Cd₃S₂Se (space group Fdd2) / GGA-PBEsol / volume 25.8 Å³/atom
YLuTa2O8 (space group C2) / GGA-PBEsol / formation energy -3.34 eV/atom
BiSbSSe2 (space group P2/m) / r2SCAN+D3(BJ)-ATM+SOC / energy of mixing from Bi2SSe2 and Sb2SSe2 in the R-3m structure 0.992 meV/atom
ordered Mg₀.₃₇₅Zn₀.₆₂₅S (space group P3m1), neutral point defect Sᵢ, 48-atom supercell, elemental reference states / r²SCAN / formation energy 1.74 eV
PtSn₂S₃Se₃ (space group P3m1), point defect Sb_Sn (site 2 of 2), 1 out of 8 / rVV10 (remark: doubtful: the moment doesn't fit the electron count, so bands are partly filled on this k-mesh) / net spin moment of the cell 0.510 μB / largest spin moment on one atom 0.042 μB
UPS (space group P4/nmm), neutral point defect Oᵢ, 24-atom supercell, elemental reference states / HSE (remark: doubtful: it includes the strain energy of another functional's geometry) / formation energy -1.90 eV
CaO₂ (010) surface (space group C2/c), d_slab = 7.1 Å / HISS / ionization energy 5.72 eV
Zn₂Zr₄S (space group C2/m) / HSEsol / density of states within about 0.2 eV of the Fermi level 0.672 states/eV per atom
IrTi₃O (110) surface (space group Cmcm), d_slab = 11.4 Å / BLYP (remark: doubtful: it includes the strain energy of another functional's geometry) / surface energy 1.78 J/m2
RhIrW, slab cut parallel to the (010) plane, ~9 Å thick, indexed on the ordered crystal's axes, outermost Ir replaced by Ru / GGA-PBEsol / density of states within about 0.2 eV of the Fermi level 1.173 states/eV per atom
HfTe₅ (space group Cmcm), point defect Bi_Hf, 1 out of 6 / HSE (remark: doubtful: it includes the strain energy of another functional's geometry) / substitution energy 3.71 eV
AgNCO (space group P2₁/m), point defect Pb_Ag, 1 out of 8 / vdW-DF-cx (remark: doubtful: it includes the strain energy of another functional's geometry) / substitution energy 0.30 eV